Crystal  Space group  System  Method  Principal ¹³C hyperfine value (smallest in size) [MHz]  Principal ¹³C hyperfine value (middle in size) [MHz]  Principal ¹³C hyperfine value (largest in size) [MHz]  Core-polarization part of the isotropic ¹³C hyperfine coupling [MHz]
4H-SiC  -  (Cl(C)–Ti(Si)) defect complex, 4H polytype, charge -1, spin 1, on the quasi-cubic site of C and the quasi-cubic site of Si, about Cs symmetry, nucleus: C with 3 Si at 1.81 to 1.82 Å and 1 Ti at 2.05 Å, 2.05 Å from the atom with the most spin, mean of 3 alike  hybrid DFT (HSE06)  -3.82  -6.73  -8.87  -0.02
C  Fd-3m  (Mg(C)–N(C)) defect complex, charge 0, spin 1/2, about Cs symmetry, nucleus: C with 3 C at 1.48 to 1.49 Å and 1 Mg at 1.84 Å, 3.0 Å from the atom with the most spin, mean of 2 alike  hybrid DFT (HSE06)  5.32  5.50  35.0  -11.0